Cs2Ge3Te4 (space group P-3) by a learned potential, on slabs that it relaxed and DFT didn't => Wulff-averaged surface energy from slabs optimized by a machine learning interatomic potential without DFT relaxation 0.21 J m⁻², fractional contribution of the dominant facet family to the Wulff surface area, using MLFF-relaxed rather than DFT-relaxed slabs 41 %, Wulff shape flatness (MLIP-relaxed slabs, no DFT relaxation) 1, equilibrium morphology elongation (slabs optimised with an ML potential, not with DFT) 1.02, Wulff particle sphericity Ψ (surface slabs relaxed by a machine-learning force field, not DFT) 0.95
Os1 Zn2 (space group P63/mmc), face: (0 0 1) by a learned potential, on slabs that it relaxed and DFT didn't => Wulff-averaged surface energy from slabs optimized by a machine learning interatomic potential without DFT relaxation 1.35 J m⁻², fractional contribution of the dominant facet family to the Wulff surface area, using MLFF-relaxed rather than DFT-relaxed slabs 46 %, Wulff shape flatness (MLIP-relaxed slabs, no DFT relaxation) 1.45, equilibrium morphology elongation (slabs optimised with an ML potential, not with DFT) 1, Wulff particle sphericity Ψ (surface slabs relaxed by a machine-learning force field, not DFT) 0.89, Wulff area fraction of {001} from slabs relaxed with a machine-learned potential and not with DFT 36 %